Calculated properties

r2SCAN+rVV10 run on Fm-3m Li2O(111) on R-3m Ba3P2O8(0001) finished: ideal work of separation (W_sep) = 0.528 J m⁻², minimum distance across the interface d_min = 2.16 Å, interface dipole = 0.916 eV
r2SCAN+rVV10 run on Ni3S2(10-11) [R32]/NiGe(001) [Pnma] interface, fit 3 finished: ideal work of separation (W_sep) = 1.57 J m⁻², minimum distance across the interface d_min = 2.22 Å, V_CPD = 0.182 eV
r2SCAN+rVV10 run on PtP2(100) [Pa-3]/Pb2ZrTiO6(110) [I4mm] [perovskite (100)] interface finished: ideal work of separation (W_sep) = 1.00 J m⁻², minimum distance across the interface d_min = 1.64 Å, interface dipole = 2.23 eV
r2SCAN+rVV10 run on TiO2(101) [I41/amd]/BN(110) [F-43m] interface finished: ideal work of separation (W_sep) = 1.39 J m⁻², minimum distance across the interface d_min = 1.51 Å, interface dipole = -1.37 eV